r2SCAN + a Boltzmann size-effect model gives hexagonal AlB2 (P6/mmm) (single-crystalline, (11-20) top surface, in-plane current with I ⟂ [0001], specularity parameter p = 0 at all surfaces) (remark: not checked against measurements; its bulk resistivity comes from a calculation that missed its lab check) a thin-film resistivity at 295 K (5 nm thick) of 8.88 μΩ cm, a thin-film resistivity at 295 K (10 nm thick) of 7.16 μΩ cm and a thin-film resistivity at 295 K (20 nm thick) of 5.96 μΩ cm.